First-principles data

SiGe (F-43m) with Mg on 3.12% of the Si sites (7.3×10²⁰ cm⁻³), ordered alloy, periodic array of neutral dopants, at the undoped r2SCAN lattice, no spin-orbit coupling / LAK on r2SCAN geometries (remark: not checked against measurements; its carriers are neither clearly free nor bound) / shift of the conduction band edge on doping (aligned at the host's cores): 0.067 eV / spectral weight kept by the conduction band edge: 97 % / share of the conduction band edge on Mg: 0.3 % / spin splitting of the conduction band edge (minority minus majority): 0.013 eV
2H-WS₂ (space group P63/mmc) with Sn replacing 4.17% of the W atoms (7.7×10²⁰ cm⁻³), bulk layered material, ordered neutral dopants, lattice constants fixed at pristine r2SCAN+rVV10 values, SOC neglected / TASK on r2SCAN+rVV10 geometries (remark: not checked against measurements; its carriers are neither clearly free nor bound) / shift of the conduction band edge on doping (aligned at the host's cores): 0.020 eV / spectral weight kept by the conduction band edge: 90 % / share of the conduction band edge on Sn: 2.0 %
2H-WSe₂ (space group P63/mmc) with Sn replacing 4.17% of the W atoms (6.7×10²⁰ cm⁻³), bulk layered crystal, charge-neutral dopants in a periodic supercell, lattice of the undoped host from r2SCAN+rVV10, local symmetry -6m2, spin-orbit omitted / TASK on r2SCAN+rVV10 geometries (remark: not checked against measurements; another form is close in energy, and other methods may prefer it) / shift of the conduction band edge on doping (aligned at the host's cores): 0.007 eV / spectral weight kept by the conduction band edge: 85 % / share of the conduction band edge on Sn: 1.9 % / spin splitting of the conduction band edge (minority minus majority): 0.101 eV
Zn-substituted 3C-SiC (F-43m) at a doping level of 1.5×10²¹ atoms/cm³ (3.12% of Si lattice positions), periodically repeated neutral dopants, lattice constants fixed at the undoped r2SCAN values, no SOC / TASK on r2SCAN geometries (remark: not checked against measurements; its carriers are neither clearly free nor bound) / shift of the conduction band edge on doping (aligned at the host's cores): 0.165 eV / spectral weight kept by the conduction band edge: 96 % / share of the conduction band edge on Zn: 2.6 % / spin splitting of the conduction band edge (minority minus majority): 0.010 eV
Mg-substituted 3C-SiC (F-43m) at a doping level of 3.0×10²¹ atoms/cm³ (6.25% of Si lattice positions), periodically repeated neutral dopants, lattice constants fixed at the undoped r2SCAN values, no SOC / HSE06 on r2SCAN geometries (remark: not checked against measurements; its carriers are neither clearly free nor bound) / shift of the conduction band edge on doping (aligned at the host's cores): 0.187 eV / spectral weight kept by the conduction band edge: 97 % / share of the conduction band edge on Mg: 1.9 %
heavily oxygen-doped germanium (Fd-3m, 3.12% of sites substituted, 1.4×10²¹ cm⁻³), periodic array of neutral dopants, at the undoped r2SCAN lattice, site symmetry mm2, no spin-orbit coupling, conduction band edge taken at L / r2SCAN (remark: not checked against measurements; the host is distorted throughout the cell; another form is close in energy, and other methods may prefer it; its carriers are neither clearly free nor bound) / shift of the conduction band edge on doping (aligned at the host's cores): 0.108 eV / spectral weight kept by the conduction band edge: 73 % / share of the conduction band edge on O: 1.1 %
HfS2 (P-3m1) with P on 2.08% of the S sites (6.2×10²⁰ cm⁻³), bulk layered material, ordered neutral dopants, lattice constants fixed at pristine r2SCAN+rVV10 values, SOC neglected / HSE06 on r2SCAN+rVV10 geometries (remark: not checked against measurements) / shift of the conduction band edge on doping (aligned at the host's cores): 0.020 eV / spectral weight kept by the conduction band edge: 99 % / share of the conduction band edge on P: 0.4 % / spin splitting of the conduction band edge (minority minus majority): 0.016 eV